Formula & Symmetry & System & Method & Remark & Result \\
\hline
a 3-atom Rh cluster on hydroxylated monoclinic HfO2(-111), with 2.3 terminal OH and 2.3 bridging OH per nm² & - & lowest form found, unreacted with the surface & rev-vdW-DF2 & the same calculation in r2SCAN+rVV10 missed its lab check; may include a change of the surface itself; rests on an intact structure that is metastable against reacting with the surface & binding energy per atom against isolated adatoms (positive if bound) 0.37 eV; energy to detach one atom as an isolated adatom 0.68 eV \\
In-Zn-O in the amorphous phase (In:Zn at. ratio 2:1) & - & In atom (bonded to 5 O; 3.93 Å from the defect) at interstitial H (charge -1; as a hydroxyl; nearest metals Zn at 2.5 Å, Zn at 2.6 Å, Zn at 2.6 Å, In at 2.7 Å and In at 2.8 Å) & r2SCAN & such values missed their lab check, which had only other elements; a learned potential made the glass; it may ionize in a larger cell; metals trap two of the electrons, and in HSE06 such forms are almost never as stable as charge +1 & quadrupole coupling C_Q of ¹¹⁵In -198 MHz; field-gradient asymmetry η 0.12 \\
alpha-quartz silica & P3₂21 & pair made of Si-site Sn and interstitial H (Sn_Si–Hᵢ), net spin moment: 0 μB for charge +1, 1 μB for charge 0 & DD-r2SCAN & such values missed their lab check & vertical emission energy if radiative (electron capture at charge +1) 2.38 eV; vertical photoionization energy (electron release from charge 0) 6.98 eV; vertical emission energy if radiative (hole capture at charge 0) 3.60 eV; vertical photoionization energy (hole release from charge +1) 8.20 eV \\
Ga-Zn-O in the amorphous phase (Ga:Zn at. ratio 1:5) & - & Zn atom (bonded to 4 O; 3.98 Å from the defect) at an O vacancy holding two H (charge 0; as two H on metals; the missing O was bonded to 4 Zn; nearest metals Zn at 2.0 Å, Zn at 2.1 Å, Zn at 2.4 Å, Zn at 2.8 Å and Zn at 2.9 Å) & HSE06 on r2SCAN geometries & such values missed their lab check; a learned potential made the glass; includes a lasting rearrangement of the glass & quadrupole coupling C_Q of ⁶⁷Zn -18.4 MHz \\